Simulation summary

Task: estimate the HSE06 (partly with r2SCAN force constants) + T-matrix and Boltzmann transport result for the point defect S_N in β-Si3N4 (P6_3/m) (2c (on the threefold axis) N site, charge -1, no free-carrier scattering, 1e20 defects/cm³, averaged over directions) (remark: the same calculation in r2SCAN missed its lab check on dopants that give free carriers; the defect's scattering is probably a little low; this method makes the pure crystal's conductivity far too high; a defect's relative effect may be much too large).
Answer: lattice thermal conductivity suppression (1 − κL/κL,0) at 300 K 50 %